Computed values

Within optB88-vdW, Pb substituting for Ta in Ta2Nb3Ru5 (space group P2/m) (1 in 6) (remark: doubtful: it includes the strain energy of another functional's geometry) is found to have an energy of substitution of 2.44 eV.
Titanium-site niobium (next to 8 Al and 4 Ti) in Ti3InAl2 intermetallic (space group #123) (sublattice concentration 1/12) was studied in TM (remark: doubtful: it includes the strain energy of another functional's geometry), where its energy of substitution equals 0.13 eV.
Bi substituting for Ni in Ni2GeO4 (space group Fd-3m) (1 in 8) was studied in DFT-HSE06 (remark: doubtful: it includes the strain energy of another functional's geometry), where its energy of substitution equals 5.32 eV.
Within optB88-vdW, aluminum-site gallium (site 3 of 3) in Sr2Au3AgAl4 intermetallic (space group #21) (sublattice concentration 1/12) (remark: doubtful: it includes the strain energy of another functional's geometry) is found to have an energy of substitution of 0.14 eV.
Silver-site gold in AgHg2BSe4 (space group #82) (sublattice concentration 1/4) was studied in PBEsol+D3(BJ) (remark: doubtful: it includes the strain energy of another functional's geometry), where its energy of substitution equals 0.66 eV.
Tantalum-site niobium (site 2 of 3) in TiTa3Mo4 intermetallic (space group #123) (sublattice concentration 1/12) was studied in DFT-PBEsol, where its energy of substitution equals 0.10 eV.
Sb substituting for Te in Cu2CdSiS2Te2 (space group C2) (1 in 8) was studied in BEEF-vdW (remark: doubtful: it includes the strain energy of another functional's geometry), where its energy of substitution equals 1.00 eV.
Tin-site niobium in zinc tin antimonide (space group #122) (sublattice concentration 1/8) was studied in DFT-PBEsol (remark: doubtful), where its energy of substitution equals 1.94 eV.
Within DFT-HSE06, As substituting for Se in Zn4S2SeTe (space group I-4) (1 in 5) is found to have an energy of substitution of 2.29 eV.
Tl substituting for In (site 2 of 2) in Y12In3Al (space group P4/mmm) (1 in 6) was studied in DFT-r2SCAN, where its energy of substitution equals 0.39 eV.
Niobium-site tantalum (site 1 of 2) in TiNb3Mo4 intermetallic (space group #47) (sublattice concentration 1/12) was studied in DFT-PBEsol, where its energy of substitution equals -0.09 eV.
Within PET-MAD-S 1.6 (machine-learned potential), Sn substituting for Ti in CaTi2O4 (space group Cmcm) (1 in 12) is found to have an energy of substitution of 5.49 eV.
Tl substituting for In (site 1 of 2) in In3GaAl2Sb6 (space group P2) (1 in 6) was studied in DFT-PBEsol, where its energy of substitution equals 0.55 eV.
Within r²SCAN+D3(BJ), Sb substituting for S (site 1 of 3) in In5Ga3Se5S3 (space group P3m1) (1 in 9) is found to have an energy of substitution of 1.66 eV.
Within DFT-PBEsol, indium-site sodium in chalcopyrite copper indium diselenide (space group #122) (sublattice concentration 1/8) is found to have an energy of substitution of 0.30 eV.
Oxygen-site fluorine (site 1 of 2) in sodium indium oxide (Na5InO4) (space group #59) (sublattice concentration 1/16) was studied in r²SCAN+D3(BJ), where its energy of substitution equals -0.52 eV.